DFT results

| Crystal | Space group | System | Theory | Remark | Result |
|---|---|---|---|---|---|
| Sr-Au-Ga compound Sr3Au2Ga4 | C2/m | 197Au Mössbauer resonance | r²SCAN | - | quadrupole splitting (Au) 4.13 mm/s; field gradient Vzz (Au) 38.2 ×10²¹ V/m²; field gradient's asymmetry (Au) 0.35 |
| Si (111) on top of NbO2 (101) | - | - | r2SCAN+rVV10 with HSE06 band edges | this method missed its lab check | conduction offset (film less substrate) 0.17 eV |
| LiZn(CO3)(OH) | Pmn21 | 300 K | r²SCAN | - | lattice thermal conductivity 6.6 W/(m K); isotopically pure lattice thermal conductivity 6.8 W/(m K); lattice thermal conductivity in 100 nm grains 5.0 W/(m K); lattice thermal diffusivity 2.8 mm²/s; heat capacity weighted anharmonic linewidth percent of frequency 2.2 |
| nickel iron sulfide Ni4FeS4 | I-42m | - | r²SCAN | - | mean spins by Hirshfeld partitioning (Fe) 2.54 μB |
| Y-Pt-Au-Ga compound YPtAuGa2 | P4/nmm | 197Au Mössbauer resonance | r²SCAN | - | quadrupole splitting (Au) -0.19 mm/s |
| Ni-Pt compound NiPt3 | R-3m | - | r2SCAN + SOC | - | orbital moments (spins along c, Ni) 0.041 μB; orbital moments (spins along a, Ni) 0.004 μB |
| Y2Ru3IrGe4 | P-4m2 | 193Ir Mössbauer spectrum | r²SCAN | - | quadrupole splitting (Ir) 1.10 mm/s; field gradient Vzz (Ir) 7.11 ×10²¹ V/m²; field gradient's asymmetry (Ir) 0.00 |
| a-Al0.9Ga0.1O1.5/4H-SiC insulator-semiconductor interface | - | - | r²SCAN | a learned potential made the glass | insulator density 3.172 g/cm³; insulator's optical permittivity 2.747 |